Simulation summary

silicon-doped c-BN (F-43m) (Si on 1.56% of N sites, 1.3×10²¹ Si atoms per cm³), neutral dopants in a periodic supercell, lattice constants fixed at the undoped r2SCAN values, 3m site symmetry, without SOC by HSE06 on r2SCAN geometries (remark: not checked against measurements; another form is close in energy, and other methods may prefer it) => calculated mean energy of the majority-spin Si p level in the gap (above the valence band edge) 1.69 eV, calculated bottom of the majority-spin Si p level in the gap (above the valence band edge) 1.53 eV, calculated top of the majority-spin Si p level in the gap (above the valence band edge) 1.83 eV, filling of the majority-spin Si p level in the gap 100 %, share on Si of the majority-spin Si p level in the gap 26 %